Simulation summary

Cs₂P₂SO₅ [Imm2] ((001) in-plane biaxial strain of -2%) was studied in PET-OMat-S (machine-learned potential), where its strain-induced change in total energy equals 1.797 meV/atom and its avg. in-plane stress (+ = tension) equals -0.566 GPa.

Within PBEsol, HfSiO₄ [I4₁/amd] ((100) in-plane biaxial strain of +1%) is found to have a strain-induced change in total energy of 3.592 meV/atom and an avg. in-plane stress (+ = tension) of 5.240 GPa.

SrAl2S4 [I422] (+1.6% biaxial strain in the (110) plane) was studied in PET-OMat-S (machine-learned potential), where its strain-induced change in total energy equals 3.316 meV/atom and its avg. in-plane stress (+ = tension) equals 1.334 GPa.

Ca₂SrAs₂ [P3̄m1] ((0001) in-plane biaxial strain of +2.4%) was studied in mBEEF, where its strain-induced change in total energy equals 8.268 meV/atom and its avg. in-plane stress (+ = tension) equals 1.712 GPa.

Within MACE-MPA-0+D3(BJ) (machine-learned potential), YHOSe [P2₁/m] ((001) in-plane biaxial strain of -1.5%) is found to have a strain-induced change in total energy of 3.150 meV/atom and an avg. in-plane stress (+ = tension) of -2.047 GPa.

Within rVV10, TiSn₂S₂Se₄ [P3̄m1] ((0001) in-plane biaxial strain of +1.5%) is found to have a strain-induced change in total energy of 3.997 meV/atom and an avg. in-plane stress (+ = tension) of 1.688 GPa.

CuAg₂SiTe₄ [I4̄2m] (+3% strain along [001], no Poisson relaxation) was studied in PET-OMAD-S (machine-learned potential), where its strain-induced change in total energy equals 5.705 meV/atom and its uniaxial stress (tension positive) equals 2.134 GPa.

Within PET-OMAD-S (machine-learned potential), GaIn₅S₈ [I4̄] (-2% strain applied along the [110] axis) (remark: doubtful: this method may have relaxed the cell to another structure than the given one) is found to have a strain-induced change in total energy of 1.739 meV/atom and a uniaxial stress (tension positive) of -1.150 GPa.